DFT results

We ran MACE-MPA-0 (machine-learned potential) on Li2Mg (space group Fd-3m, no. 227) and found that its longitudinal sound speed in the polycrystalline material is 5.771 km/s, its shear sound speed (polycrystalline) is 3.168 km/s and its elastic Debye temperature θD is 388.1 K.

We ran PET-OMat-S (machine-learned potential) on LiRuCd2 (space group Fm-3m, no. 225) (in the unit cell of LiRuIn2) and found that its longitudinal sound speed in the polycrystalline material is 3.888 km/s, its shear sound speed (polycrystalline) is 1.936 km/s and its elastic Debye temperature θD is 249.7 K.

Experiment gives Si (Fd-3m) a longitudinal speed of sound of 9 km/s (293 K), a transverse speed of sound of 5.344 km/s (cubic, 0 K) and a Debye temperature of 640 K. We ran PBE on diamond cubic silicon (space group Fd-3m, no. 227) and found that its longitudinal sound speed in the polycrystalline material is 8.686 km/s, its shear sound speed (polycrystalline) is 5.228 km/s and its elastic Debye temperature θD is 628.8 K.

In the lab, Nb (Im-3m) shows a longitudinal speed of sound of 4.92 km/s (polycrystal, 293 K), a transverse speed of sound of 2100 m/s (bcc) and a Debye temperature of 275 K (low-temperature value). When Nb (space group Im-3m) is calculated with GFN1-xTB (tight binding), the longitudinal sound speed in the polycrystalline material is 4.262 km/s, the shear sound speed (polycrystalline) is 2.108 km/s and the elastic Debye temperature θD is 263.5 K.

When Cu2Se (Fm-3m) is measured, the Debye temperature is 235 K (α). We ran PW91 on cubic copper(I) selenide and found that its longitudinal sound speed in the polycrystalline material is 3.949 km/s, its shear sound speed (polycrystalline) is 1.099 km/s and its elastic Debye temperature θD is 145.3 K.

We ran PET-OMat-S (machine-learned potential) on C15 CaIr2 (space group Fd-3m, no. 227) and found that its longitudinal sound speed in the polycrystalline material is 4.381 km/s, its shear sound speed (polycrystalline) is 2.186 km/s and its elastic Debye temperature θD is 278.0 K.

In experiments on unstrained HgS (cinnabar, P3121), the longitudinal speed of sound is 2.4 km/s and the transverse speed of sound is 1.27 km/s. In experiments on unstrained HgS (phase not stated), the Debye temperature is 152 K (calorimetric, extrapolated to 0 K). We ran PBE on beta-HgS (space group F-43m) (on the lattice of CdS) and found that its longitudinal sound speed in the polycrystalline material is 3.262 km/s, its shear sound speed (polycrystalline) is 1.380 km/s and its elastic Debye temperature θD is 156.5 K.

When PbSe (Fm-3m) is measured, the longitudinal speed of sound is 3200 m/s (300 K, ultrasonic pulse-echo), the transverse speed of sound is 1750 m/s (300 K, ultrasonic pulse-echo) and the Debye temperature is 138 K (200 K, calorimetric). We ran PBE on rock salt lead selenide and found that its longitudinal sound speed in the polycrystalline material is 3.297 km/s, its shear sound speed (polycrystalline) is 1.908 km/s and its elastic Debye temperature θD is 202.1 K.